First-principles data

Crystal  Theory  Remark  Result
reaction NbH3Cp2(g) + 4 SiH3Cl(g) → NbSi2(s) + 2 CpH(g) + 2 SiH2Cl2(g) + 9/2 H2(g)  ωB97M(2) with measured sublimation enthalpies and rev-vdW-DF2's formation energy of the solid  the same calculation in ωB97M-V missed its lab check  reaction enthalpy ΔH at T = 298 K -0.93 eV
gas-phase reaction ReMe(CO)5 → ReMe(CO)4 + CO  a collision-limit estimate on ωB97M-V//PBE0-D3(BJ)  not checked against measurements  upper limit of log10 k∞ (k∞ in s⁻¹) at 200 °C 1.5; upper limit of log10 k∞ (k∞ in s⁻¹) at 300 °C 4.4; upper limit of log10 k∞ (k∞ in s⁻¹) at 400 °C 6.5